Calculated properties

MoSSe, atomically thin sheet, +6% in-plane biaxial strain by PET-MAD-S 1.6 (machine-learned potential) → energy relative to the unstrained cell 89.67 meV/atom, mean in-plane stress, positive in tension 7.316 N/m